Computed values

We ran ωB97X-D3(BJ) on gaseous GaMe2(OMe)⁻ (doublet, anion of: methoxodimethylgallium) (remark: the ion is at best metastable) and found that its net atomic charge of gallium in the Hirshfeld scheme is 0.10 e, its least positive q_Hirshfeld on one Me ligand is -0.33 e, its most positive Hirshfeld ligand charge q(CH3) is -0.32 e, its Hirshfeld charge of the OMe group is -0.46 e, its Hirshfeld spin on Ga is 0.72 and its minimum Hirshfeld spin population of an individual coordinated methyl group is 0.10.
We ran ωB97X-D3(BJ) on gaseous GaCl2(NH3)⁻ (singlet, in loosely held pieces, anion of: amminedichlorogallium) and found that its net atomic charge of gallium in the Hirshfeld scheme is -0.02 e and its charge on each chlorine atom by Hirshfeld partitioning is -0.44 e.
We ran ωB97X-D3(BJ) on gaseous GaI2⁺ (singlet, cation of: gallium diiodide) and found that its net atomic charge of gallium in the Hirshfeld scheme is 0.60 e and its charge on each iodine atom by Hirshfeld partitioning is 0.20 e.
When gaseous GaOF⁻ (doublet, anion of: fluorooxogallium) is calculated with ωB97X-D3(BJ), the net atomic charge of gallium in the Hirshfeld scheme is 0.09 e, the net atomic charge of oxygen in the Hirshfeld scheme is -0.66 e, the net atomic charge of fluorine in the Hirshfeld scheme is -0.43 e, the Hirshfeld spin on Ga is 0.61, the Hirshfeld spin on O is 0.31 and the Hirshfeld spin on F is 0.08.